Simulation summary

crystal	symmetry	system	method	remark	result
LiCu₂AgZrSe₄	P4̄2m	+1.5% shear strain between [001] and [100]	GGA-PBEsol	-	elastic strain energy 0.224 meV/atom; tangential stress 0.214 GPa
GeSiO₄	Fdd2	+3% uniaxial strain along [001], other dimensions held	MS0	-	electron effective mass m* 0.48 m_e
Ru₂Co₄PtGeSi₄	I4mm	-	GGA-PBEsol	-	magnetic moment per atom 0.14 μB per atom
TiNb₂Mn₃	P4/mmm	-	GGA-PBEsol	-	V/N 13.5 A^3/atom
Sb₂Sc₂Se₃Te₃	R3m	-0.5% biaxial strain in the (0001) plane	r²SCAN+D3(BJ)	-	V/N 27.7 A^3/atom
W₂AlInSe₈	Cm	-	GGA-PBEsol	-	589 nm reflectivity 39.51 %; extinction coefficient at 589 nm 1.929; refractive index at 193 nm 1.743; extinction coefficient at 193 nm 2.189
La₂BiTe	Cmme	-	HSE	doubtful: it includes the strain energy of another functional's geometry	energy relative to the I41/amd ordering 2.309 meV/atom
H₂Mn₂O₃	P3̄m1	-	rev-vdW-DF2	not the ground state	C44 14.50 GPa; maximum local spin moment 4.474 μB; Voigt-Reuss-Hill Poisson ratio ν_VRH 0.309
UCo2Ge2	P4/mmm	-	MACE-MPA-0 (machine-learned potential)	-	bulk modulus K 142 GPa
Hf₄Mn	I4/m	-	MACE-MPA-0 (machine-learned potential)	-	bulk modulus K 123 GPa
MgV₂B₆	P6/mmm	-	r²SCAN	-	DOS near E_F (about ±0.2 eV) 0.245 states/eV per atom; VRH shear modulus G 235.4 GPa; E_VRH 533.7 GPa; C11 644.6 GPa; C12 77.65 GPa; C13 85.83 GPa
HfZr2Ni4Ge4	Immm	-0.5% uniaxial strain along [100]	r²SCAN	-	maximum first-shell Hf–neighbour separation r_max 2.751 Å; mean transverse normal strain 0.142 %